First-principles data

DFT (PBEsol) predicts that HfO<sub>2</sub> with the monoclinic P21/c structure and 6.25% cationic substitution by Ce (ε<sub>xx</sub> = ε<sub>yy</sub> = 0% referred to the polar phase's (001) plane, this phase's own lowest-energy orientation, one SQS realization, Hf<sub>30</sub>Ce<sub>2</sub>O<sub>64</sub>) (remark: not checked against measurements) has a min(a<sub>pc</sub>, b<sub>pc</sub>, c<sub>pc</sub>) of 5.045 Å, an intermediate edge length of the pseudocubic cell of 5.247 Å and a longest pseudocubic lattice parameter of 5.284 Å. r2SCAN+rVV10 gives monoclinic HfO<sub>2</sub>, space group P21/c, doped with aluminum (12.5% of cation sites) and containing 3.12% compensating oxygen vacancies (ε<sub>xx</sub> = ε<sub>yy</sub> = -2% referred to the polar phase's (111) plane, this phase's own lowest-energy orientation, one SQS realization, Hf<sub>28</sub>Al<sub>4</sub>O<sub>62</sub>) (remark: not checked against measurements) a min(a<sub>pc</sub>, b<sub>pc</sub>, c<sub>pc</sub>) of 5.015 Å, an intermediate edge length of the pseudocubic cell of 5.086 Å and a longest pseudocubic lattice parameter of 5.304 Å. HSE06 hybrid DFT gives tetragonal HfO<sub>2</sub> (P42/nmc) whose O sites are 3.12% vacant, uncompensated (Hf<sub>32</sub>O<sub>62</sub> supercell, zero stress) (remark: not checked against measurements) a min(a<sub>pc</sub>, b<sub>pc</sub>, c<sub>pc</sub>) of 5.051 Å, an intermediate edge length of the pseudocubic cell of 5.051 Å and a longest pseudocubic lattice parameter of 5.181 Å. DFT (PBEsol) gives antipolar Pbca-Hf<sub>0.5</sub>Zr<sub>0.5</sub>O<sub>2</sub> with 12.5% of the host cations replaced by gadolinium and 12.5% by niobium (relaxed lattice parameters and positions (zero stress), one Hf<sub>12</sub>Zr<sub>12</sub>Gd<sub>4</sub>Nb<sub>4</sub>O<sub>64</sub> SQS, no configurational averaging) (remark: not checked against measurements) a min(a<sub>pc</sub>, b<sub>pc</sub>, c<sub>pc</sub>) of 5.033 Å, an intermediate edge length of the pseudocubic cell of 5.090 Å and a longest pseudocubic lattice parameter of 5.250 Å. r2SCAN meta-GGA gives monoclinic (P21/c) Hf0.5Zr0.5O2 with Lu on 6.25% of the cation sites and compensating vacancies on 1.56% of the O sites (clamped to the polar phase's (111) plane at 0% biaxial strain, in its own lowest orientation, one quasi-random Hf15Zr15Lu2O63 cell) (remark: not checked against measurements; the monoclinic phase is strongly distorted) a min(a<sub>pc</sub>, b<sub>pc</sub>, c<sub>pc</sub>) of 5.095 Å, an intermediate edge length of the pseudocubic cell of 5.206 Å and a longest pseudocubic lattice parameter of 5.412 Å. r2SCAN meta-GGA gives vacancy-compensated Sc-doped Pca2₁ Hf<sub>0.5</sub>Zr<sub>0.5</sub>O<sub>2</sub>, Sc on 6.25% of cation sites and vacancies on 1.56% of O sites (ε<sub>xx</sub> = ε<sub>yy</sub> = -2% referred to the polar phase's (001) plane, this phase's own lowest-energy orientation, one SQS realization, Hf<sub>15</sub>Zr<sub>15</sub>Sc<sub>2</sub>O<sub>63</sub>) (remark: not checked against measurements) a min(a<sub>pc</sub>, b<sub>pc</sub>, c<sub>pc</sub>) of 4.950 Å, an intermediate edge length of the pseudocubic cell of 5.152 Å and a longest pseudocubic lattice parameter of 5.280 Å. r2SCAN+rVV10 predicts that Y-doped tetragonal (P42/nmc) ZrO<sub>2</sub> with Y on 12.5% of cation sites and compensating vacancies on 3.12% of O sites (relaxed lattice parameters and positions (zero stress), one Zr<sub>28</sub>Y<sub>4</sub>O<sub>62</sub> SQS, no configurational averaging) has a min(a<sub>pc</sub>, b<sub>pc</sub>, c<sub>pc</sub>) of 5.124 Å, an intermediate edge length of the pseudocubic cell of 5.126 Å and a longest pseudocubic lattice parameter of 5.156 Å. r2SCAN meta-GGA predicts that monoclinic (P21/c) HfO2 with Ti on 6.25% of the cation sites (clamped to the polar phase's (001) plane at +1% biaxial strain, in its own lowest orientation, one quasi-random Hf30Ti2O64 cell) (remark: not checked against measurements) has a min(a<sub>pc</sub>, b<sub>pc</sub>, c<sub>pc</sub>) of 5.061 Å, an intermediate edge length of the pseudocubic cell of 5.223 Å and a longest pseudocubic lattice parameter of 5.295 Å.